DFT results

As2SSe2 (#166); PBEsol+D3(BJ); lowest optical-branch frequency at the BZ center (negative for an imaginary mode): 72.56 cm-1
cobalt pyroborate (#2); r2SCAN+rVV10; largest atomic spin magnetic moment: 2.657 μB